| Crystal | Symmetry | System | Functional | Remark | Result | measured |
|---|---|---|---|---|---|---|
| Mg3HfTi2N6 | C2/m | - | r2SCAN | has imaginary modes; without LO-TO splitting | highest phonon wavenumber at q = 0 (without LO–TO splitting) 707 cm^-1 | - |
| RbBe2(BO3)F2 | R32, #155 | T = 300 K | r2SCAN | - | κ_lat 3.5 W/(m K); phonon thermal conductivity of the isotopically pure crystal 3.5 W/(m K); phonon thermal conductivity κph in grains of size 100 nm 3.2 W/(m K); phononic thermal diffusivity 1.7 mm²/s; ρc_v 2.07 MJ/(m³ K); specific-heat-weighted anharmonic phonon linewidth in percent of frequency 4.1 | - |
| NiAu2GaO6 | C2/c, #15 | T = 300 K | r2SCAN+U | - | v_median of heat carriers along the axis of smallest κ 1.6 km s⁻¹; median lifetime of phonons carrying heat along the worst-conducting direction 19 ps | - |
| LaPdAu11 | C2/m, #12 | - | r2SCAN | - | ΔHf -0.28 eV per atom | - |
| KGdGeS4 | P21, #4 | T = 600 K | r2SCAN+rVV10 | - | median mean free path of heat-carrying phonons 8.1 nm; median velocity of the phonons responsible for heat conduction 2.1 km s⁻¹; thermal-conductivity-weighted median phonon lifetime 3.6 ps | - |
| WMoSeS3 | P3m1, #156 | - | r2SCAN and r2SCAN+rVV10 | - | maximum Pockels coefficient r_max 0.19 pm/V; maximum electro-optic figure of merit n³r 4.79 pm/V; maximum n³r/ε with ε along the applied field 0.50 pm/V | - |
| CaPd(BO3)2 | R-3, #148 | T = 600 K | r2SCAN | - | median mean free path of heat-carrying phonons 23 nm; median velocity of the phonons responsible for heat conduction 3.7 km s⁻¹; thermal-conductivity-weighted median phonon lifetime 5.2 ps | - |
| Sr2Ca2BiSbO | I4mm, #107 | - | r2SCAN+rVV10 and r2SCAN | - | largest longitudinal piezoelectric stress constant 0.37 C/m²; maximum longitudinal piezoelectric strain coefficient 4.8 pC/N; maximum shear piezoelectric response d_shear 4.6 pC/N; magnitude of the hydrostatic piezoelectric coefficient dh 2.5 pC/N; maximum longitudinal g coefficient 27.3 mV m/N; highest thickness coupling coefficient k_t² 0.9 % | - |
| BaGeO3 | P212121 | - | HSE06 | - | high-frequency dielectric constant 2.96; n 1.72; birefringence δ 0.010; sub-bandgap reflectance 0.070; electronic dipole polarizability 8.05 Å³ per formula unit | BaGeO3 (hexagonal): refractive index 1.678 (at 589 nm, least principal value) |
| NdOCl | P4/nmm, #129 | T = 300 K | r2SCAN | - | wavenumber below which modes carry 50% of the heat in a polycrystal with 100 nm grains 101 cm^-1; wavenumber below which modes carry 90% of the heat in a polycrystal with 100 nm grains 410 cm^-1 | - |
| chalcopyrite CdGeAs2 | I-42d, #122 | - | HSE06 + spin-orbit coupling | - | carrier concentration n = p in the undoped material at 300 K 3.1e+13 cm^-3; carrier concentration n = p in the undoped material at 600 K 2.1e+16 cm^-3; carrier concentration n = p in the undoped material at 900 K 2.7e+17 cm^-3 | - |
| D019 WIr3 | - | T = 600 K | r2SCAN | - | 50% quantile of the κL-weighted phonon frequency distribution 124 cm^-1; 90% quantile of the κL-weighted phonon frequency distribution 163 cm^-1 | - |
| MgZnTe2 | Cm, #8 | electron transport | r2SCAN + spin-orbit coupling | - | thermoelectric power at 600 K and a carrier density of 1e+18 cm⁻³ -396 μV/K; thermoelectric power at 600 K and a carrier density of 1e+19 cm⁻³ -216 μV/K; thermoelectric power at 600 K and a carrier density of 1e+20 cm⁻³ -113 μV/K | - |
| MgAl2Cl8 | C2/c, #15 | holes | HSE06 + spin-orbit coupling | The holes are so heavy that they may hop rather than move in bands, which the calculation assumes | thermoelectric power at 900 K and a carrier density of 1e+18 cm⁻³ 837 μV/K; thermoelectric power at 900 K and a carrier density of 1e+19 cm⁻³ 638 μV/K; thermoelectric power at 900 K and a carrier density of 1e+20 cm⁻³ 440 μV/K; thermoelectric power at 900 K and a carrier density of 1e+21 cm⁻³ 241 μV/K | - |
| Cd3SeS2 | Fdd2, #43 | - | r2SCAN and r2SCAN+rVV10 | signs depend on the cell's orientation | Pockels tensor component r42 (electronic part) -2.31 pm/V; Pockels tensor component r23 (electronic part) -2.32 pm/V; Pockels tensor component r51 (electronic part) 2.30 pm/V; Pockels tensor component r13 (electronic part) 2.30 pm/V; Pockels tensor component r33 (electronic part) 0.00 pm/V | - |
| CdGeAsP | Cc, #9 | holes | r2SCAN + spin-orbit coupling | The undoped crystal's own electrons and holes change the coefficient by 10 μV/K or more up to 10¹⁸ per cm³ at 900 K, and the second set's often at heavier doping and lower temperature too. Those values hang on the gap, and on giving electrons and holes the same relaxation time. r2SCAN usually makes a gap too narrow. HSE06 gives these bands a gap of 1.06 eV | maximum PF/τ at 300 K 9.1 ×10¹⁰ W/(m K² s); maximum PF/τ at 600 K 31 ×10¹⁰ W/(m K² s); maximum PF/τ at 900 K 54 ×10¹⁰ W/(m K² s) | - |